At the r²SCAN level, the (110) surface of HfZrTi2N4 [P4mm] (4.4 Å film) shows a surface energy of 1.52 J/m².

According to LDA, the neutral Sn vacancy (V_Sn) (site 1 of 6) in tin germanide Sn₃Ge₄ [Cm] (Ge-rich limit, 42-atom supercell) (remark: doubtful: it includes the strain energy of another functional's geometry) has a formation energy of 1.71 eV.

At the HSE06+D3(BJ) level, a 2D sheet of palladium tin selenide PdSnSe₃ [P2₁/m] (2L) shows a computed band gap of 0.00 eV.

According to PET-OMAD-S+D3(BJ) (machine-learned potential), In2AlGa3Se6 [Cm] has a bulk modulus of 33 GPa.

At the optB88-vdW level, Na₂C₂PN [Pmm2] (remark: doubtful: it includes the strain energy of another functional's geometry) shows an energy of mixing from NaCN and NaCP in the Pmmn structure of 78.18 meV/atom.

At the HISS level, a neutral Ga-on-Al antisite (site 2 of 6) in ScGaAl6N8 [Pm] (32-atom cell) shows a computed widest gap near the Fermi level of 5.686 eV and a computed gap between filled and empty levels of 5.686 eV.

At the HISS level, a (0001) slab of V [Im3̄m] (10.6 Å slab) (remark: doubtful: it includes the strain energy of another functional's geometry) shows a surface energy of 2.83 J/m². Experiment gives V (bcc, Im-3m) a mean surface energy of 2.5 J/m².

According to PBEsol, Cd₆S₅Se [Pmmm] has a density of states within about 0.4 eV of the Fermi level of 0.230 states/eV per atom.

At the HSE06 level, a (100) slab of ordered Ga₀.₄Al₀.₆Sb [I4̄m2] (8.7 Å slab) shows an electron affinity of 3.88 eV.

At the MS0 level, a neutral Zn vacancy (site 7 of 7) in CdZn7S6Se2 [P1] (32-atom cell, from the pure elements) (remark: doubtful: it includes the strain energy of another functional's geometry) shows a formation energy of 4.13 eV.

At the rVV10 level, Bi₃InSb₂Te₉ [Cm] shows a formation energy of -0.19 eV per atom.

According to LDA, a (110) slab of intermetallic LaSc₂Al₃ [P4/mmm] (4.9 Å slab) (remark: doubtful: it includes the strain energy of another functional's geometry) has a surface energy of 1.29 J/m².

At the HSE06+D3 level, a 2D sheet of NbS₂H [R3m] (4L) shows a computed band gap of 2.57 eV.

According to vdW-DF-cx, rutile (TiO₂) has a bulk modulus of 228 GPa. Measurements on it find a bulk modulus of 217.1 GPa (rutile, isotropic polycrystalline average).

According to PBEsol, Ti₃Cr₂C₂N₃ [R3̄m] has a density of states within about 0.4 eV of the Fermi level of 0.571 states/eV per atom, a spin polarisation near the Fermi level of 33.59 % and a largest spin moment on one atom of 1.502 μB.

At the HSE12 level, a (111) slab of magnesium ruthenium hydride Mg₂RuH₆ [Fm3̄m] (15.2 Å slab) shows an electron affinity of 1.49 eV.

According to PBEsol, intermetallic Ta₅Nb₆Pd [Immm] has a bulk modulus of 196 GPa.

At the r²SCAN level, neutral H at an interstitial site (Hᵢ) in tantalum oxide Ta₂O₅ [Cmcm] (supercell size: 42 atoms) shows a largest shift of a host atom of 0.163 Å.

According to r²SCAN, a neutral Si interstitial in TaSi2C3 [Cm] (36-atom cell) has a density of states within about 0.4 eV of the Fermi level of 0.168 states/eV per atom.

At the PBEsol level, ordered LiAlSe₁.₅S₀.₅ [C2] shows a volume of 22.2 Å³ per atom.

According to HSE06, a (110) slab of magnesium gold germanide Mg₅Au₄Ge [P4/mmm] (9.2 Å slab) has a density of states within about 0.2 eV of the Fermi level of 0.309 states/eV per atom.

According to r²SCAN, a (110) slab of intermetallic TaNiGa [I4mm] (12.1 Å slab) has a surface energy of 1.99 J/m².

At the PBEsol level, a neutral Ru vacancy in SrRuO3 [R-3c] (30-atom cell, from the pure elements) (remark: doubtful) shows a formation energy of 1.42 eV.

According to r²SCAN, a neutral native In interstitial (Inᵢ) in ordered InP₀.₆₂₅As₀.₃₇₅ [P3m1] (supercell size: 48 atoms) has a largest shift of a host atom of 0.279 Å.